RPBE//r2SCAN+rVV10 run on bare InN(0001)-2×2 surface with In adatoms, neutral S atom on N's site, 1.30 nm² supercell (remark: r2SCAN+rVV10 missed its lab check; the polar slab has an unscreened field) finished: segregation energy from the 6th to the 2nd atomic layer, negative if favorable = -1.04 eV, segregation energy from layer 6 to layer 4, negative if favorable = -0.23 eV
rev-vdW-DF2//r2SCAN+rVV10 run on hydrogen-terminated Ge(110) surface, neutral Te atom on Ge's site, 1.36 nm² supercell (remark: r2SCAN+rVV10 missed its lab check; includes a rearrangement of the surface) finished: segregation energy from the 6th to the 2nd atomic layer, negative if favorable = -0.93 eV